{"formula": "a-InGaZnO₄ (cooling rate 3 K/ps)", "case": "96 O atoms, defect-free, melt-quenched sample 8", "xc": "r²SCAN", "remark": "not checked against measurements; a learned potential made the glass", "average initial-state O 1s binding energy shift of the 12 atoms coordinated by 1 In, 1 Ga and 1 Zn relative to the overall O average [eV]": -0.16, "average initial-state O 1s binding energy shift of the 9 atoms coordinated by 1 In, 1 Ga and 2 Zn relative to the overall O average [eV]": 0.02, "initial-state O 1s core-electron binding energy (CEBE) relative to the mean of all O atoms, averaged across the 3 with bonds to 1 In and 3 Zn [eV]": -0.10}
{"formula": "the aqueous oxidation of the Si-Si bond of SiH2(SiH3)-SiH3 (a cluster model of silicon) by H2O2 with H3O⁺", "case": "3 further explicit waters, etchant at 1 mol/L, its parts already together, one-step oxidation", "xc": "PBE0-D3(BJ)/SMD//B3LYP-D4", "remark": "this method missed its lab check", "reactant-complex free energy at 25 °C, referenced to the free reactants [kJ/mol]": 21.5, "Gibbs energy of the transition state relative to the separated reactants (2 Si-O bonds form, Si-Si breaks, O-O breaks and 2 H transfers, 25 °C) [kJ/mol]": 118.0, "relative Gibbs energy of the post-reaction complex (25 °C, separated reactants as zero) [kJ/mol]": -450.3}
{"formula": "amorphous WO₃ with an OH density of 4.1 nm⁻², as a model of native W oxide", "case": "reaction [C4H12NSi]H* + Hf(NMe2)4 → [C4H12NSi]Hf(NMe2)3* + HNMe2 (Hf(NMe2)4 = tetrakis(dimethylamido)hafnium) at a full inhibitor layer of bis(dimethylamino)dimethylsilane (bound by SiMe2(NMe2)2 + 2 H* → SiC4H13N* + C2H7N; 2.0 per nm²), less one molecule per cell,, 1.46 nm² periodic slab, gas held at 10 Pa", "xc": "transition-state theory on HSE06-D3(BJ)//r2SCAN+rVV10", "remark": "not checked against measurements; one patch of a glass that a learned potential made; with estimated vibrations", "Arrhenius activation energy of the surface reaction starting from the adsorbed state at 250 °C [eV]": 0.85, "log10 of the first-order rate constant for reaction of the adsorbed species, in s⁻¹, at 250 °C": 3.0, "decadic logarithm of the reverse reaction rate constant, k in s⁻¹, at 250 °C": 5.8, "activation energy from the local Arrhenius slope for gaseous product desorption at 250 °C [eV]": 0.54, "decadic logarithm of the rate constant for release of the gaseous product from the surface in s⁻¹ at 250 °C": 10.3, "log10 of the probability of reaction per gas-surface collision at 250 °C": -7.9}
{"formula": "pseudomorphic Ta on bare θ-TaN(0001), ending in Ta", "case": "3 monolayers", "xc": "r2SCAN+rVV10", "remark": "the slab's magnetism may be an artefact", "work function [eV]": 5.04, "shortest distance between the first layer and substrate Ta atoms [Å]": 2.85, "Bader charge per atom in the first layer [e]": 0.03, "magnitude of the topmost atomic layer's Hirshfeld magnetic moment per atom (spin only) [μ_B]": 0.00, "top-layer ε_d relative to E_F [eV]": 1.23}
{"formula": "methyl-terminated amorphous SiO₂ with residual OH (2.8 Si-CH₃ and 1.4 OH per nm²), a model of SiOCH", "case": "reaction O-[C6H15Si]* + Ru(EtCp)2 → O-Ru(EtCp)* + [C6H15Si]EtCp (Ru(EtCp)2 = bis(ethylcyclopentadienyl)ruthenium) at a full inhibitor layer of (tert-butyl)(dimethylamino)dimethylsilane (bound by SiMe2(tBu)(NMe2) + H* → SiC6H15* + C2H7N; 0.7 per nm²), 1.45 nm² periodic slab, gas held at 10 Pa", "xc": "transition-state theory on ωB97M-V//r2SCAN+rVV10", "remark": "not checked against measurements; a structure isn't fully relaxed; from a constrained structure, not a true saddle; one patch of a glass that a learned potential made; the slab may have a lower form; with estimated vibrations", "log10 of the first-order rate constant for reaction of the adsorbed species, in s⁻¹, at 250 °C": -18.7}
{"formula": "pristine α-Al₂O₃(0001)", "case": "ordered monolayer of the carboxylic acid C12H22O2 (R-COOH → RCOO* + H*, R = undec-10-enyl, H* on a surface anion), 2.56 × 10¹⁴ molecules/cm², 1 per cell", "xc": "r2SCAN+rVV10 on rev-vdW-DF2 geometries", "remark": "this kind of calculation missed its lab check; such changes were mostly too negative", "surface-dipole contribution to the work function change on coating (vacuum-level step, no band bending) [eV]": -1.06}
{"formula": "gas-phase dissociative electron attachment e⁻ + CH2=C=CH2 → CH2C≡CH + H⁻", "case": "parent molecule: allene", "xc": "r2SCAN-D4//ωB97X-D3(BJ)", "remark": "not checked against measurements", "0 K thermochemical limit for the reaction [eV]": 3.00}
{"formula": "gas-phase ion-pair formation e⁻ + GaBr3(NCMe) → GaBr3⁻ + MeCN⁺ + e⁻", "case": "NCMe: acetonitrile", "xc": "PBE0-D3(BJ)//ωB97X-D3(BJ)", "remark": "not checked against measurements", "0 K thermochemical limit for the reaction [eV]": 10.56}
{"formula": "gas-phase dissociative ionization e⁻ + SiMe3F → SiMe3 + F⁺ + 2 e⁻", "xc": "B2GP-PLYP-D3(BJ)//ωB97X-D3(BJ)", "remark": "not checked against measurements", "0 K thermochemical limit for the reaction [eV]": 24.19}
{"formula": "4H-SiC", "sg": "P63mc", "case": "F on C's site next to a vacancy of C, 4H polytype, charge 0, spin 1/2, on the quasi-cubic site of C and the quasi-cubic site of C, about C1 symmetry, nucleus: Si with 4 C at 1.85 to 1.90 Å, 2.9 Å from the atom with the most spin", "xc": "DD-PBE0 on HSE06 geometries", "remark": "the isotropic part lacks core polarization", "²⁹Si isotropic hyperfine coupling constant [MHz]": -27.2, "²⁹Si anisotropic hyperfine parameter b (with A∥ = a + 2b) [MHz]": -1.89}
{"formula": "breaking of the Si–O bond in the SiO₂ model compound SiF₃-OSi(OH)₃ by the HO₂⁻ ion (its O–O bond remaining unbroken) under aqueous conditions", "case": "3 added explicit waters, c(etchant) = 1 mol/L, along the associative path", "xc": "ωB97M-V/C-PCM//B3LYP-D4", "remark": "this method missed its lab check", "Gibbs free energy barrier at 25 °C (largest rise from the reactants or any preceding minimum, including off-path minima) [kJ/mol]": 66.7, "lg(k/s⁻¹) per bond from Eyring theory at 25 °C and c(etchant) = 1 mol/L": 1.1}
{"formula": "Cu adatom (single) on Cu(100), top layer Cu_3Si in composition", "xc": "transition-state theory on r2SCAN+rVV10", "remark": "not checked against measurements; the added element's arrangement is assumed", "hopping rate per path in the easiest direction at 25 °C [s⁻¹]": 0.025, "hopping rate per path in the easiest direction at 100 °C [s⁻¹]": 18, "hopping rate per path in the easiest direction at 250 °C [s⁻¹]": 33000, "hopping rate per path in the easiest direction at 400 °C [s⁻¹]": 2.2e+06}
{"formula": "amorphous In-Zn oxide (In:Zn = 1:1)", "case": "In atom (bonded to 6 O at 2.09 to 2.38 Å), defect-free, quenched sample 2", "xc": "LAK on r2SCAN geometries", "remark": "such values missed their lab check, which had only other elements; a learned potential made the glass", "QCC C_Q for In-115 [MHz]": 130}
{"formula": "cubic Y₂O₃", "case": "ruthenium incorporated on the yttrium sublattice, Wyckoff 8a site, 6-fold coordinated by O, mean neighbour distance 2.28 Å", "xc": "DD-RSH-CAM", "remark": "less sure for a partly filled d or f shell; the host's gap may be too wide", "E(2+/+) - E_VBM [eV]": 2.66, "E_CBM - E(2+/+) [eV]": 4.42, "E(+/0) - E_VBM [eV]": 3.75, "E_CBM - E(+/0) [eV]": 3.33, "E(0/−) - E_VBM [eV]": 4.79, "E_CBM - E(0/−) [eV]": 2.29}
{"formula": "F deposited randomly on bcc Mo(110) to an areal density of 8.0 atoms nm⁻² and annealed", "case": "mean value from 2 model surfaces, 112 Å² per periodic surface cell", "xc": "r2SCAN + Boltzmann transport", "remark": "this method missed its lab check", "complement of the specularity parameter, 1 - p (0 for specular scattering)": 0.564, "surface-scattering contribution to the resistivity–thickness product per surface, thick-film limit, averaged over current directions [μΩ cm nm]": 5.94, "resistivity increase due to surface scattering times film thickness, per surface, for thick films carrying current along [001] [μΩ cm nm]": 6.79, "resistivity increase due to surface scattering times film thickness, per surface, for thick films carrying current along [11̄0] [μΩ cm nm]": 5.09}
{"formula": "Ge(100)-(2×1) passivated with one Cl per dimer atom (two per dimer)", "case": "etch step (*Ge)2GeCl2 → the surface without it + GeCl2(g) (GeCl2 leaving; once the site has reacted with 1 HCl), 1.28 nm^2 surface supercell", "xc": "HSE06-D3(BJ)//r2SCAN+rVV10", "remark": "r2SCAN+rVV10 missed its lab check on desorption; includes the strain of a crowded layer", "reaction energy to the separated products [eV]": 2.12, "energy of the desorbed gaseous product relative to its adsorbed state [eV]": 0.77}